DFT results

crystal & symmetry & method & result & experimental value \\
\hline
Hf4Co2In3Ga2 & C2/m & r²SCAN & ρ 10.73 g/cm³; energy relative to competing phases 160 meV atom⁻¹; energy of cohesion 4.61 eV/atom; total DOS at the Fermi energy 0.34 per eV per atom & - \\
Mn4Rh2As3 & Amm2 & r²SCAN & ρ 7.89 g/cm³; energy relative to competing phases 10 meV atom⁻¹; energy of cohesion 4.07 eV/atom; total DOS at the Fermi energy 0.38 per eV per atom & - \\
MgAuZn2 & Fm-3m & r²SCAN & ρ 9.33 g/cm³; energy relative to competing phases 87 meV atom⁻¹; energy of cohesion 2.25 eV/atom; total DOS at the Fermi energy 0.19 per eV per atom & - \\
Sr15Cu8SnIr8O48 & P1 & r2SCAN+U & ρ 7.16 g/cm³; energy relative to competing phases 35 meV atom⁻¹ & - \\
K4Fe2O5 & P21/c & r2SCAN+U & ρ 3.14 g/cm³; energy relative to competing phases -10 meV atom⁻¹ & - \\
Tm2Co3Si & P6_3/mmc & r²SCAN & ρ 9.94 g/cm³; energy relative to competing phases 35 meV atom⁻¹; total DOS at the Fermi energy 0.63 per eV per atom & - \\
Sb3Se4 & R-3m & r2SCAN+rVV10 & ρ 5.97 g/cm³; energy relative to competing phases 103 meV atom⁻¹; energy of cohesion 2.91 eV/atom; total DOS at the Fermi energy 0.42 per eV per atom & - \\
KMgCl3 & Pnma & r2SCAN+rVV10 & ρ 2.39 g/cm³; energy relative to competing phases 10 meV atom⁻¹; energy of cohesion 3.62 eV/atom & density = 2.34 g/cm³ (orthorhombic perovskite, single crystal, direct density measurement) \\
cubic perovskite EuTiO3 & - & r2SCAN+rVV10 & ρ 7.00 g/cm³; energy relative to competing phases 16 meV atom⁻¹; energy of cohesion 6.70 eV/atom; total DOS at the Fermi energy 0.26 per eV per atom & density = 6.952 g/cm³ (perovskite type, X-ray cell volume) \\
Al2BiAs & P-4m2 & r2SCAN+rVV10 & ρ 5.21 g/cm³; energy relative to competing phases 77 meV atom⁻¹; energy of cohesion 3.50 eV/atom & - \\
RbAgHfTe3 & P21/m & r²SCAN & ρ 6.33 g/cm³; energy relative to competing phases -5 meV atom⁻¹; energy of cohesion 3.72 eV/atom & - \\
DyTcFe & Imma & r²SCAN & ρ 10.03 g/cm³; energy relative to competing phases 14 meV atom⁻¹; total DOS at the Fermi energy 0.76 per eV per atom & - \\
CaCe3Se4 & C2/m & r2SCAN+rVV10 & ρ 6.02 g/cm³; energy relative to competing phases 27 meV atom⁻¹; energy of cohesion 5.42 eV/atom; total DOS at the Fermi energy 0.67 per eV per atom & - \\
MoAl2 & Fddd & r²SCAN & ρ 5.47 g/cm³; energy relative to competing phases 147 meV atom⁻¹; energy of cohesion 4.48 eV/atom; total DOS at the Fermi energy 0.44 per eV per atom & - \\
BaSiP2 & C2/c & r²SCAN & ρ 3.80 g/cm³; energy of cohesion 4.25 eV/atom & - \\
Dy3Ni4Si4 & Immm & r²SCAN & ρ 7.68 g/cm³; energy relative to competing phases 0 meV atom⁻¹; total DOS at the Fermi energy 0.61 per eV per atom & - \\